{"formula": "aluminum nitride AlN", "case": "Zn_Al–Be_Al pair, charge -1, spin 1/2, about Cs symmetry, nucleus: Zn with 4 N at 1.96 to 2.24 Å, part of the defect, 2.24 Å from the atom with the most spin", "xc": "HSE06", "remark": "the isotropic part lacks core polarization", "⁶⁷Zn HFC tensor eigenvalue of least magnitude [MHz]": -28.8, "middle ⁶⁷Zn A-tensor principal value (ordered by magnitude) [MHz]": -53.8, "largest-magnitude principal value of the ⁶⁷Zn hyperfine tensor [MHz]": -54.1}
{"formula": "zinc oxide ZnO", "case": "Li_i–N_O pair, charge +1, spin 1/2, about Cs symmetry, nucleus: Zn with 3 O at 1.93 to 1.94 Å and 1 N at 2.18 Å, 2.18 Å from the atom with the most spin", "xc": "HSE06", "remark": "the isotropic part lacks core polarization", "⁶⁷Zn HFC tensor eigenvalue of least magnitude [MHz]": 4.75, "middle ⁶⁷Zn A-tensor principal value (ordered by magnitude) [MHz]": -22.1, "largest-magnitude principal value of the ⁶⁷Zn hyperfine tensor [MHz]": -23.0}
{"formula": "InGaZnO4", "sg": "P2/m", "case": "W on Ga's site, Ga and Zn ordered in rows, charge +2, spin 1/2, about Cs symmetry, nucleus: Zn with 4 O at 1.92 to 2.06 Å, 3.3 Å from the atom with the most spin, mean of 2 alike", "xc": "HSE06", "remark": "sensitive to the k-mesh; the isotropic part lacks core polarization", "⁶⁷Zn HFC tensor eigenvalue of least magnitude [MHz]": 1.15, "middle ⁶⁷Zn A-tensor principal value (ordered by magnitude) [MHz]": 1.23, "largest-magnitude principal value of the ⁶⁷Zn hyperfine tensor [MHz]": 1.53}